(111) monoclinic NaSbS2 surface | r2SCAN | surface formation energy 0.26 J m⁻²
(201) BiCuOSe surface (P4/nmm) | r2SCAN | surface formation energy 0.49 J m⁻²
(01-12) MnFe4Ga surface (P3m1) | r2SCAN | surface formation energy 1.98 J m⁻²
(001) LaScPt surface (P4/nmm) | r²SCAN+rVV10 | surface formation energy 1.16 J m⁻²
C15 CaIr2 (Fd-3m), (211) surface | r2SCAN | surface formation energy 1.87 J m⁻²
TaMn (Pm-3m), (210) surface, no spin | r2SCAN | surface formation energy 3.68 J m⁻²
Ti3AuN (Pm-3m), (111) surface | PBEsol | surface formation energy 2.57 J m⁻²
(11-20) Fe6CoGe surface (R3m) | r2SCAN | surface formation energy 2.21 J m⁻²
(101) Zn5TeSe4 surface (I-4m2) | r2SCAN | surface formation energy 0.46 J m⁻²
(100) sarcopside-type Ni3(PO4)2 surface (P2_1/c) | r²SCAN+U+rVV10 | surface formation energy 0.77 J m⁻²
(010) LiSc2O3 surface (Immm) | r²SCAN+rVV10 | surface formation energy 1.31 J m⁻²
(011) Pb16AuZr12Ti3O48 surface (P1) | r2SCAN | surface formation energy 0.96 J m⁻²
(001) Sc6Cu2O surface (P2_1/c) | r2SCAN | surface formation energy 1.61 J m⁻²
(100) Ag16Sn7WTe8S16 surface (Fmm2) | r²SCAN+rVV10 | surface formation energy 0.56 J m⁻²
(001) Pd5InSe2 surface (I4/mmm) | r2SCAN | surface formation energy 0.07 J m⁻²
Ta2Ni3 (P4/nmm), (112) surface, no spin | r2SCAN | surface formation energy 2.69 J m⁻²
Ta18PdGe11 (C2), (20-1) surface | r2SCAN | surface formation energy 1.90 J m⁻²
Mg24ZnNi7O32 (Pm-3m), (100) surface | r²SCAN+U | surface formation energy 1.09 J m⁻²
(210) NdAsTe surface (Pnma) | r2SCAN | surface formation energy 0.73 J m⁻²
(301) S2O5F2 surface (P-42_1c) | r²SCAN+rVV10 | surface formation energy 0.13 J m⁻²
Er5As4Se (Immm), (105) surface | r²SCAN+rVV10 | surface formation energy 0.93 J m⁻²
(100) fcc Li surface | r2SCAN | surface formation energy 0.48 J m⁻²
(121) Ag16Zn8TiSi7Se32 surface (I-4) | r2SCAN | surface formation energy 0.41 J m⁻²
(101) LaNi4O(AsO3)(AsO4)2 surface (P1) | r2SCAN (remark: may be polar) | surface formation energy 0.70 J m⁻²